DFT results

formula & system & method & magnitude of the imaginary wavenumber [1/cm] & net charge of the first reactant fragment from Hirshfeld population analysis [e] \\
\hline
the transition state of the gas-phase ligand exchange Ti(CH3)Br3 + Al(CH3)3 → Ti(CH3)2Br2 + Al(CH3)2Br & singlet path, step 2 of 2 & ωB97X-D3(BJ) & 45 & -0.10 \\